rev-vdW-DF2 gives ordered WS1.5Se0.5 (No. 187) (P-6m2 ordering, 15% unlike pairs) an energy relative to the P3m1 order of 1.761 meV/atom. DFT (PBE) predicts that ordered MoS0.5Se1.5 (No. 164) (P-3m1 ordering, 5% unlike pairs) (remark: doubtful: it includes the strain energy of another functional's geometry) has an energy relative to the P3m1 order of 0.870 meV/atom. r²SCAN+rVV10 gives ordered MoS1.5Se0.5 (No. 164) (P-3m1 ordering, 20% unlike pairs) (remark: doubtful: it includes the strain energy of another functional's geometry) an energy relative to the P3m1 order of 0.819 meV/atom. PBE+D3(BJ) predicts that MoSSe (P-3m1) has an energy relative to the P3m1 order of -0.425 meV/atom. DFT (PBE) gives Hf3TiAl2C2 (P-3m1) (P-3m1 order with 17% unlike pairs) (remark: doubtful: it includes the strain energy of another functional's geometry) an energy relative to the P3m1 order of 0.077 meV/atom.